Simulation summary

| formula | space group | case | method | result |
|---|---|---|---|---|
| AgCuSn | I4/mmm | - | LAK | near-Fermi-level density of states (DOS, window half-width ≈ 0.4 eV) 0.311 states/eV per atom |
| BiSbSe2Te | - | nanosheet, bilayer, 0° twist, Se atop Se | DFT-LDA | ionisation energy 5.45 eV |